DFT results

diamond cubic Si (space group Fd-3m), S on Si's site next to Se on Si's site, net spin 1 μB at charge +1 and 0 μB at charge 0 by DFT-r2SCAN (remark: depends on the cell's size) -> mass-weighted displacement ΔQ between the charge states (+1/0) 0.45 amu^½ Å, largest displacement of an atom between the charge states (+1/0) 0.02 Å
4H-CSi, Ge–Si complex (GeSi–SiC), at the h site of Si and the k site of C, spin moment 1 μB in charge state +1 and 0 μB in charge state 0 by DFT-r2SCAN (remark: the same atoms are lower as another defect) -> mass-weighted displacement ΔQ between the charge states (+1/0) 0.63 amu^½ Å, largest displacement of an atom between the charge states (+1/0) 0.04 Å
C-type O$_{3}$Y$_{2}$, Ni atom occupying an Y lattice site (NiY), at the Y site with 6 O neighbors (average distance 2.28 Å), spin moment 1 μB in the 0 charge state and 2 μB in the -1 charge state by DFT-HSE06 -> mass-weighted displacement ΔQ between the charge states (0/-1) 2.74 amu^½ Å, largest displacement of an atom between the charge states (0/-1) 0.25 Å
baddeleyite (O$_{2}$Zr), N atom occupying an O lattice site (NO), O site, CN = 4 (Zr), d$_{avg}$ = 2.21 Å, M = 1 μB (q = 0), 0 μB (q = -1), metastable at q = 0 by DD-r2SCAN (remark: one charge is never the lowest (negative U)) -> mass-weighted displacement ΔQ between the charge states (0/-1) 2.40 amu^½ Å, largest displacement of an atom between the charge states (0/-1) 0.17 Å
AlN, Mg–vacancy complex (MgAl–VAl), spin-polarized, total moment 1 μB at charge state +1 and 2 μB at charge state 0, not the lowest-energy structure but a metastable one at charge state 0 by DFT-r2SCAN (remark: one charge is never the lowest (negative U); the same atoms are lower as another defect; the spin is unsure; may be a broken-symmetry spin state; one charge would lose its carrier to a band) -> mass-weighted displacement ΔQ between the charge states (+1/0) 0.94 amu^½ Å, largest displacement of an atom between the charge states (+1/0) 0.08 Å
α-Al2O3 (space group R-3c), Y on Al's site next to a vacancy of O, net spin 1 μB at charge -1 and 0 μB at charge -2 by DD-r2SCAN (remark: the spin is unsure) -> mass-weighted displacement ΔQ between the charge states (-1/-2) 1.65 amu^½ Å, largest displacement of an atom between the charge states (-1/-2) 0.20 Å
alpha-quartz O$_{2}$Si (space group P3$_{2}$21, no. 154), Zr–vacancy complex (ZrSi–VSi), spin-polarized, total moment 1 μB at charge state -1 and 0 μB at charge state -2 by DFT-r2SCAN (remark: the same atoms are lower as another defect; it has rearranged away from the named sites) -> mass-weighted displacement ΔQ between the charge states (-1/-2) 3.26 amu^½ Å, largest displacement of an atom between the charge states (-1/-2) 0.28 Å
rutile TiO2 (space group P42/mnm), Co on Ti's site, net spin 2 μB at charge +1 and 1 μB at charge 0 by DFT-HSE06 (remark: one charge is never the lowest (negative U); the same atoms are lower as another defect; depends on the cell's size) -> mass-weighted displacement ΔQ between the charge states (+1/0) 4.70 amu^½ Å, largest displacement of an atom between the charge states (+1/0) 0.26 Å
β-Ga$_{2}$O$_{3}$ (space group C2/m, no. 12), N–vacancy complex (NO–VO), O sites: CN = 4 to Ga, d$_{avg}$ = 2.01 Å, and CN = 3 to Ga, d$_{avg}$ = 1.87 Å, M = 1 μB (q = 0), 0 μB (q = -1), metastable at q = 0 by HISS (remark: one charge is never the lowest (negative U)) -> mass-weighted displacement ΔQ between the charge states (0/-1) 3.51 amu^½ Å, largest displacement of an atom between the charge states (0/-1) 0.27 Å
m-HfO$_{2}$, In–Lu complex (InHf–LuHf), spin-polarized, total moment 0 μB at charge state 0 and 1 μB at charge state -1 by HISS (remark: one charge is never the lowest (negative U)) -> mass-weighted displacement ΔQ between the charge states (0/-1) 6.33 amu^½ Å, largest displacement of an atom between the charge states (0/-1) 0.99 Å
β-N$_{4}$Si$_{3}$, P–P complex (PSi–PSi), spin-polarized, total moment 0 μB at charge state 0 and 1 μB at charge state -1 by DD-r2SCAN (remark: it has rearranged away from the named sites; one charge is never the lowest (negative U)) -> mass-weighted displacement ΔQ between the charge states (0/-1) 2.94 amu^½ Å, largest displacement of an atom between the charge states (0/-1) 0.43 Å
hexagonal La2O3 (space group P-3m1), Ni on La's site, net spin 3 μB at charge 0 and 2 μB at charge -1 by DD-r2SCAN -> mass-weighted displacement ΔQ between the charge states (0/-1) 2.35 amu^½ Å, largest displacement of an atom between the charge states (0/-1) 0.21 Å
α-quartz GeO2 (space group P3121), S on O's site, net spin 0 μB at charge +2 and 1 μB at charge +1, in a metastable form at charge +1 by DFT-HSE06 (remark: it has rearranged away from the named sites; the same atoms are lower as another defect) -> mass-weighted displacement ΔQ between the charge states (+2/+1) 7.82 amu^½ Å, largest displacement of an atom between the charge states (+2/+1) 0.46 Å
AsGa, Be–vacancy complex (BeGa–VGa), spin-polarized, total moment 3 μB at charge state -1 and 2 μB at charge state -2, not the lowest-energy structure but a metastable one at charge state -1 by DD-r2SCAN (remark: the spin is unsure; the pair isn't bound at some charges) -> mass-weighted displacement ΔQ between the charge states (-1/-2) 2.97 amu^½ Å, largest displacement of an atom between the charge states (-1/-2) 0.19 Å
HfZrO4 (space group Pc), Mg on Hf's site next to interstitial H, net spin 1 μB at charge +2 and 0 μB at charge +1, in a metastable form at charge +1 by DD-r2SCAN -> mass-weighted displacement ΔQ between the charge states (+2/+1) 3.09 amu^½ Å, largest displacement of an atom between the charge states (+2/+1) 0.21 Å
zinc-blende AsB, Mn atom occupying a B lattice site (MnB), spin-polarized, total moment 3 μB at charge state +1 and 4 μB at charge state 0 by DFT-r2SCAN (remark: may be a broken-symmetry spin state) -> mass-weighted displacement ΔQ between the charge states (+1/0) 1.17 amu^½ Å, largest displacement of an atom between the charge states (+1/0) 0.05 Å